First-principles data

monoclinic hafnium titanium palladium antimonide (Hf<sub>4</sub>Ti<sub>2</sub>PdSb) (space group No. 6) by LAK (remark: doubtful: it includes the strain energy of another functional's geometry) → formation energy referenced to the Pm-3 phases of Ti<sub>6</sub>PdSb and Hf<sub>6</sub>PdSb 18.46 meV per atom